DFT results

TiNiSi4 (C2/m), v_Ni[0] center, 36-atom cell
functional: rev-vdW-DF2
electronic DOS in a window of about ±0.4 eV centered on the Fermi energy: 0.387 states/eV per atom

HgZnCdSSe2 (P1)
functional: HSE06
avg. distance from Cd to its 4 NNs: 2.604 Å

Ca2Ag (Pnma)
functional: PBEsol
bulk modulus B0: 26 GPa

Ga2AlP2Sb (Cm), (010) surface, 4.0 Å film
functional: HSE06
theoretical direct gap Eg,dir: 2.517 eV